First-principles data

crystal	symmetry	theory	Sr 4d contribution to N(EF) in states per eV per Sr atom	Ru 4d contribution to N(EF) in states per eV per Ru atom	O 2p contribution to N(EF) in states per eV per O atom
Ru₄Sr₄O₁₁	P1	r2SCAN	0.026	0.56	0.088